DFT results

Calculations on a Cd_{Ag} center in ordered Sr₀.₇₅Ca₀.₂₅Ag in P4/mmm (1 in every 16 substituted) with DFT (r2SCAN) yield an energy of substitution of -0.13 eV. With HSE06+D3(BJ), we obtain for Bi₄Te₄SO in P2/m (remark: doubtful: the cell and its end members may not have kept one structure) a mixing enthalpy with respect to R3̄m Bi₂Te₂S and R3̄m Bi₂Te₂O of 23.67 meV per atom. Calculations on SnHg₃S₄ (100) in I4̄2m (film thickness 6.0 Å) with DFT (r2SCAN) yield a surface energy of 0.17 J/m2. With DFT (PBEsol), we obtain for LuNiAl₂ (001) in Cmcm (film thickness 16.9 Å) a surface energy of 2.02 J/m2. With AM05, we obtain for ordered Sn₀.₁₂₅Ge₀.₂₅Si₀.₆₂₅ in P4̄2m a theoretical E_LUMO − E_HOMO of 0.106 eV. With DFT (r2SCAN), we obtain for AcLaTl2TeSe3 in Pm a directionally averaged hole effective mass (harmonic mean) of 0.365 m0, a polycrystalline shear modulus in the Voigt-Reuss-Hill approximation of 17.91 GPa, an E_Hill of 45.58 GPa, a mixing enthalpy with respect to P2/m AcLaTl₂Se₄ and P2/m AcLaTl₂Te₄ of 3.135 meV per atom, a VRH Poisson's ratio of 0.272 and a longitudinal sound velocity vl (polycrystalline) of 2.911 km/s. Calculations on VW₈ in I4/mmm with PET-OMat-S (machine-learned potential) yield a bulk modulus B0 of 283 GPa. With BEEF-vdW, we obtain for a neutral Vac_{V} center (site 2 of 2) in V₂NbMoTe₈ in Pmm2 (24-atom simulation cell) (remark: doubtful) a cell spin magnetic moment of 1.792 μB. Calculations on Ba₅Ca (010) in Amm2 (film thickness 6.4 Å) with r2SCAN+SOC (remark: doubtful: the cells may differ in a second way, such as a distortion that only some of them made, so their differences needn't come from the stated change) yield an electronic DOS in a window of about ±0.2 eV centered on the Fermi energy of 1.706 states/eV per atom. With TASK, we obtain for a Ta_{Ti} center in HfTiSe₃Te in P2₁/m (1 in every 4 substituted) an electronic DOS in a window of about ±0.4 eV centered on the Fermi energy of 0.354 states/eV per atom. With DFT (PBEsol), we obtain for Mn₃Fe₄ (110) in C2/m (film thickness 3.8 Å) (remark: doubtful) a total magnetic moment per atom of 1.00 μB per atom. With HSE06+D3(BJ), we obtain for TiMo₂S₅Se in Cm a theoretical smallest valence-to-conduction band gap at the same k-point of 0.552 eV.